First-principles data

Formula, Symmetry, System, Theory, Result
Fe₆Ga₂Al, C2/m, (112̄) face, DFT (r2SCAN), work function φ 4.57 eV
Fe3Co, P4/mmm, -, DFT (r2SCAN), formation energy from the elements -0.13 eV atom⁻¹
cubic PbZrO₃, -, (100) face, DFT (r2SCAN), specific surface energy 0.67 J m⁻²
Ta₄GaC₃, P6₃/mmc, (202̄1) face, DFT (r2SCAN), specific surface energy 2.51 J m⁻²